First-principles data

W₂Al₂S₅O₃ (Imm2, No. 44) / rev-vdW-DF2 (remark: doubtful: it includes the strain energy of another functional's geometry) / ΔE_f -1.4 eV atom⁻¹
YAlGa (P-6m2), on the lattice of YAlSi / HSE / density of states within about 0.2 eV of the Fermi energy 0.375 states/eV per atom / average band velocity magnitude at E_F 6.846 10⁵ m/s
ordered Al₂Se₀.₅S₂.₅ (P1, No. 1) / HSE / theoretical density 2.531 g/cm3 / average nearest-neighbor distance ⟨d_NN⟩ 2.236 angstrom / a 6.561 angstrom / length of lattice vector b 6.594 angstrom / lattice parameter c 7.105 angstrom / average distance between Se and its 2 nearest neighbours 2.418 angstrom
TaRu₂Al₃ (P4mm, No. 99) / r²SCAN / theoretical density 8.925 g/cm3 / average nearest-neighbor distance ⟨d_NN⟩ 2.577 angstrom / a 3.070 angstrom / lattice parameter c 9.159 angstrom / average Ru-site bond length (12 nearest neighbors) 2.743 angstrom